PBEsol+DMFT predicts that KRuAlH6 [P312] has a largest lasting moment of a d shell in the paramagnet of 0.000 μB and a largest instantaneous moment of a d shell of 1.220 μB.
PBEsol+DMFT predicts that AuCuFe2O4 [P-6m2, hexagonal] (-2.4% biaxial strain in the (0001) plane) has a largest lasting moment of a d shell in the paramagnet of 4.722 μB and a largest instantaneous moment of a d shell of 4.748 μB.
PBEsol+DMFT gives Fe2CoPtNi2 [P4mm, tetragonal] a largest lasting moment of a d shell in the paramagnet of 2.337 μB and a largest instantaneous moment of a d shell of 2.651 μB.
PBEsol+DMFT predicts that Cr4Al3 [I4/mmm, tetragonal] (-1.6% biaxial strain in the (001) plane) has a largest lasting moment of a d shell in the paramagnet of 0.625 μB, a largest instantaneous moment of a d shell of 2.116 μB and a mass enhancement of the quasiparticles of 1.537.
PBEsol+DMFT predicts that Ti5Fe [Cmmm, orthorhombic] has a largest lasting moment of a d shell in the paramagnet of 0.189 μB, a largest instantaneous moment of a d shell of 1.695 μB and a mass enhancement of the quasiparticles of 1.230.
PBEsol+DMFT predicts that Ni3Sb4 [C2/m] (at 7.5 GPa) has a largest lasting moment of a d shell in the paramagnet of 0.045 μB, a largest instantaneous moment of a d shell of 0.947 μB and a mass enhancement of the quasiparticles of 1.142.
PBEsol+DMFT gives ZrMo2SiC4 [P3m1, trigonal] a largest lasting moment of a d shell in the paramagnet of 0.092 μB, a largest instantaneous moment of a d shell of 1.718 μB and a mass enhancement of the quasiparticles of 1.049.
PBEsol+DMFT predicts that Mn3Co4Al [Cmmm, orthorhombic] (Cmmm order with 42% unlike pairs) has a largest lasting moment of a d shell in the paramagnet of 3.245 μB and a largest instantaneous moment of a d shell of 3.469 μB.
PBEsol+DMFT predicts that FeCo2Zn3 [Cmmm, orthorhombic] has a largest lasting moment of a d shell in the paramagnet of 2.141 μB and a largest instantaneous moment of a d shell of 2.427 μB.
PBEsol+DMFT predicts that Nb9Ir [C2/m, monoclinic] has a largest lasting moment of a d shell in the paramagnet of 0.100 μB, a largest instantaneous moment of a d shell of 1.729 μB and a mass enhancement of the quasiparticles of 1.097.
PBEsol+DMFT predicts that MnIrPt6 [I4/mmm] has a largest lasting moment of a d shell in the paramagnet of 4.272 μB and a largest instantaneous moment of a d shell of 4.345 μB.
PBEsol+DMFT gives Cr2AuSe4 [Fd-3m, cubic] a largest lasting moment of a d shell in the paramagnet of 3.201 μB and a largest instantaneous moment of a d shell of 3.433 μB.
PBEsol+DMFT gives CdSr2RhO5 [Immm, orthorhombic] a largest lasting moment of a d shell in the paramagnet of 0.277 μB, a largest instantaneous moment of a d shell of 1.359 μB and a mass enhancement of the quasiparticles of 1.318.
PBEsol+DMFT gives NiCo6In [P4/mmm] a largest lasting moment of a d shell in the paramagnet of 0.876 μB, a largest instantaneous moment of a d shell of 1.624 μB and a mass enhancement of the quasiparticles of 2.501.
PBEsol+DMFT gives RuAgF6 [R-3, rhombohedral] (+2.4% uniaxial strain along [0001]) a largest lasting moment of a d shell in the paramagnet of 2.683 μB and a largest instantaneous moment of a d shell of 2.886 μB.
PBEsol+DMFT predicts that Fe2Rh5Pt [I4/mmm, tetragonal] (-1.5% biaxial strain in the (001) plane) has a largest lasting moment of a d shell in the paramagnet of 2.588 μB and a largest instantaneous moment of a d shell of 2.849 μB.